MgZn3S2Te2 [C2] (+0.8% uniaxial strain along [100]) was studied in GW (G0W0@r2SCAN), where its computed lowest direct band-gap energy E_dir equals 2.976 eV.
Within HISS+SOC, wurtzite-kesterite SnZnAg2S4 (+0.75% biaxial strain in the (001) plane) is found to have a computed lowest direct band-gap energy E_dir of 2.422 eV, an E_strained − E_unstrained of 0.723 meV/atom and a mean biaxial stress (tension positive) of 0.672 GPa.
LiTiRhSi (lithium titanium rhodium silicide) [F-43m] was studied in GW (G0W0@PBEsol), where its computed lowest direct band-gap energy E_dir equals 2.116 eV.
Within evGW0@r2SCAN, two-layer pseudowollastonite (CaSiO3) [C2/c] (+2% biaxial strain in the (001) plane) is found to have a computed lowest direct band-gap energy E_dir of 7.596 eV.